Crystal & Symmetry & measured & Theory & Bulk modulus [GPa] \\
\hline
tungstenite (WS2) & P6_3/mmc & bulk modulus = 61 GPa & rVV10 & 61 \\
NbZr2TiSi8 & Amm2 & - & PET-OMAD-S (machine-learned potential) & 136 \\